DFT results

crystal & space group & case & method & remark & result \\
\hline
aqueous conversion of [Sc(OH)(H2O)5]²⁺ (octahedral, singlet) to [Sc(OH)(H2O)7]²⁺ (dodecahedral, singlet) & - & H₂O(l) used to balance the equation & LC-ωPBE-D3(BJ)/SMD//B3LYP-D4 with no outer waters & not checked against measurements & standard Gibbs energy change at 25 °C 42.3 kJ/mol \\
wurtzite GaN & P63mc & Cr on Ga's site, charge +1, spin 1, about C3v symmetry, nucleus: Ga with 4 N at 1.94 to 1.95 Å, 5.52 Å from the atom with the most spin, mean of 3 alike & HSE06 & the sign means little, as η is near 1 & quadrupole coupling eQVzz/h of ⁶⁹Ga 2.88 MHz; field-gradient asymmetry η 0.96 \\
gaseous Ru(cod)(CO)3 & - & 10 Pa in 100 Pa of N2, cod: 1,5-cyclooctadiene & unimolecular rate theory on r2SCAN-D4//PBE0-D3(BJ) & the same calculation in ωB97M-V missed its lab check on main-group rates; faster routes may be missing & log10 of an upper bound on the total one-step unimolecular decomposition rate in s⁻¹ (100 °C) -2.8; log10 of an upper bound on the total one-step unimolecular decomposition rate in s⁻¹ (200 °C) 1.6; log10 of an upper bound on the total one-step unimolecular decomposition rate in s⁻¹ (300 °C) 4.5; log10 of an upper bound on the total one-step unimolecular decomposition rate in s⁻¹ (400 °C) 6.2; temperature at which an upper bound on the total one-step unimolecular decomposition rate reaches 0.01 s⁻¹ 115 °C \\
wurtzite AlN & P63mc & C on N's site next to a vacancy of N, charge +3, spin 1/2, about Cs symmetry, nucleus: Al with 3 N at 1.88 to 1.89 Å and 1 C at 1.93 Å, 1.93 Å from the atom with the most spin & r2SCAN on HSE06 geometries & - & quadrupole coupling eQVzz/h of ²⁷Al -3.82 MHz; net spin on the atom (in its Voronoi cell) 0.001 electrons \\
lone rhenium atom on a free-standing one-layer 1T-HfS2 membrane with two S vacancies, one in each face and as near each other as possible & - & - & r2SCAN+rVV10 & this method missed its lab check & energy relative to bulk Re (at its deepest site) 2.30 eV; energy relative to bulk Re (at the transition state for passing through) 3.68 eV; energy relative to an adatom on the pristine sheet (at its deepest site) -1.83 eV; energy relative to an adatom on the pristine sheet (at the transition state for passing through) -0.44 eV \\
Nb2AlC MAX phase & - & r²SCAN geometry & LAK & - & ballistic conductance per area (across the (0001) plane) 0.251 ×10¹⁵ S/m²; ballistic conductance per area (across the (10-10) plane) 0.656 ×10¹⁵ S/m²; ballistic conductance per area (across the (11-20) plane) 0.667 ×10¹⁵ S/m²; ballistic conductance per area (across the (10-11) plane) 0.648 ×10¹⁵ S/m² \\
Ta & Im-3m & diffusion of interstitial fluorine, exposed to HF and H2 at 1 bar each, extrapolated from infinite dilution, ignoring compound formation & RPBE + harmonic transition-state theory on rescaled r2SCAN geometries and vibrations & not checked against measurements & log10 of the permeability in atoms/(m s) (100 °C) -10.0; log10 of the permeability in atoms/(m s) (400 °C) 2.3; log10 of the permeability in atoms/(m s) (800 °C) 8.1 \\
SiO2 (amorphous, Si:OH = 6:1, model formula Si36O75H6) & - & one Ne atom & transition-state theory on PBE0-D3(BJ) on r2SCAN+rVV10 geometries & not checked against measurements; the glass is a bond-switching model; uncertain by an order of magnitude or more; a real film may be far more permeable; in some cells the top is approximate, as no saddle converged & log10 of the permeability in mol/(m s Pa) (dilute gas, 25 °C, median over 5 cells) -21.4; log10 of the permeability in mol/(m s Pa) (dilute gas, 200 °C, median over 5 cells) -18.6; log10 of the permeability in mol/(m s Pa) (dilute gas, 400 °C, median over 5 cells) -17.1 \\